Computed values

hexagonal Bi$_2$Ge$_3$O$_9$ in P6$_3$/m, W$_{Bi}$, on 1 of 4 sublattice sites / DFT-LDA / net spin magnetic moment per cell: 3 μ_B / maximum local spin moment: 1.922 μ_B
chalcopyrite CdSiAs$_2$ in I-42d, Mn$_{Si}$, with 6.25% manganese / DFT (PBEsol) / net spin magnetic moment per cell: 3 μ_B / maximum local spin moment: 2.968 μ_B
monoclinic ScAlN$_2$ in Pm, neutral V$_{Al}$ (site 3 of 4), 32 atoms per supercell / r2SCAN meta-GGA (remark: doubtful: the cell, or its vacuum, may be too small for this result) / net spin magnetic moment per cell: 1 μ_B / maximum local spin moment: 0.253 μ_B
CsCrP2S7 in C2, As substituting for S (site 1 of 4), 1 in 28 / DFT (PBEsol) / net spin magnetic moment per cell: 11 μ_B / maximum local spin moment: 2.650 μ_B
hexagonal RaIn$_2$P$_2$ in P6$_3$/mmc, neutral V$_{Ra}$, 30 atoms per supercell / DFT (PBEsol) (remark: doubtful: the cell isn't fully relaxed) / net spin magnetic moment per cell: 0.031 μ_B / maximum local spin moment: 0.001 μ_B
6H-perovskite Ba$_3$CaRu$_2$O$_9$, neutral Ni$_{i}$, 30 atoms per supercell / r2SCAN meta-GGA (remark: not the ground state) / net spin magnetic moment per cell: 6 μ_B / maximum local spin moment: 1.280 μ_B
Rb2MgMnF6 in P4/mmm, Ca substituting for Mg, 1 in 4 / r²SCAN+rVV10 (remark: not the ground state) / net spin magnetic moment per cell: 20 μ_B / maximum local spin moment: 4.384 μ_B
orthorhombic Ga$_2$Al$_2$PAs$_3$ in Pmm2, neutral H$_{i}$, 32 atoms per supercell / HSE06 hybrid DFT (remark: doubtful) / net spin magnetic moment per cell: 0.500 μ_B / maximum local spin moment: 0.049 μ_B
Pt$_4$S$_3$Se$_5$, Bi$_{Pt}$ (site 4 of 4) in a sheet, with 12.5% bismuth / r2SCAN meta-GGA (remark: doubtful) / net spin magnetic moment per cell: 1 μ_B
cubic In$_2$Ge$_2$O$_7$, Au$_{Ge}$, on 1 of 8 sublattice sites / DFT (PBEsol) / net spin magnetic moment per cell: 1 μ_B / maximum local spin moment: 0.332 μ_B
rhombohedral RbSr$_2$O$_6$I in R-3, S$_{I}$, on 1 of 4 sublattice sites / OFR2 / net spin magnetic moment per cell: 1 μ_B / maximum local spin moment: 0.147 μ_B
tetragonal zircon BiVO4 in I41/amd, Co substituting for Bi, 12.5% Co / r2SCAN meta-GGA / net spin magnetic moment per cell: 4 μ_B / maximum local spin moment: 3.008 μ_B
zircon-type LuVO4 in I41/amd, P substituting for O, 12.5% P / DFT (PBEsol) / net spin magnetic moment per cell: 1 μ_B / maximum local spin moment: 0.351 μ_B
cubic Sr$_6$HfO$_8$ in Fm-3m, Br$_{O}$ (6-fold site), with 12.5% bromine / r2SCAN meta-GGA / net spin magnetic moment per cell: 1 μ_B / maximum local spin moment: 0.022 μ_B
BeV2O6 in C2, neutral Be interstitial, 36-atom cell / r2SCAN meta-GGA / net spin magnetic moment per cell: 2 μ_B
cubic La$_2$Zr$_2$O$_7$ in Fd-3m, Br$_{O}$ (next to 4 La), on 1 of 28 sublattice sites / r²SCAN+rVV10 / net spin magnetic moment per cell: 1 μ_B / maximum local spin moment: 0.097 μ_B
trigonal RbFeS$_2$O$_8$ in P-3, neutral S$_{i}$, 36 atoms per supercell / r2SCAN meta-GGA (remark: not the ground state) / net spin magnetic moment per cell: 15 μ_B / maximum local spin moment: 4.091 μ_B
orthorhombic MgSiN$_2$, Ir$_{Mg}$, on 1 of 8 sublattice sites / r2SCAN meta-GGA / net spin magnetic moment per cell: 1 μ_B / maximum local spin moment: 0.488 μ_B
monoclinic CsAgS$_3$ in C2/c, Sb$_{S}$ (6-fold site), on 1 of 24 sublattice sites / r²SCAN+D4 / net spin magnetic moment per cell: 1 μ_B / maximum local spin moment: 0.267 μ_B
tetragonal NaMnBi in P4/nmm, Ge$_{Bi}$, on 1 of 8 sublattice sites / AM05+U (remark: doubtful) / net spin magnetic moment per cell: 0.061 μ_B / maximum local spin moment: 4.330 μ_B
ThSe2Cl2 in C2/m, S substituting for Cl, 1 in 12 / r²SCAN+D3(BJ) / net spin magnetic moment per cell: 1 μ_B / maximum local spin moment: 0.089 μ_B
delafossite CuGaO2 in R-3m, Mo substituting for Cu, 25% Mo / r2SCAN meta-GGA / net spin magnetic moment per cell: 4.984 μ_B
monoclinic LiOsCl$_6$ in C2/m, neutral Li$_{Os}$, 32 atoms per supercell / rVV10 / net spin magnetic moment per cell: 1 μ_B / maximum local spin moment: 1.600 μ_B
orthorhombic MnTe$_2$ in Cmcm, neutral Mn$_{Te}$, 24 atoms per supercell / HSE03 / net spin magnetic moment per cell: 4.099 μ_B / maximum local spin moment: 4.408 μ_B